Computed values

PBEsol predicts that BaCuSe3Y in P21/m has a ⟨d⟩ from the Y site to its 6 NNs of 2.839 Å. r²SCAN predicts that S3Y2 in C2/c has a ⟨d⟩ from the Y site to its 6 NNs of 2.743 Å.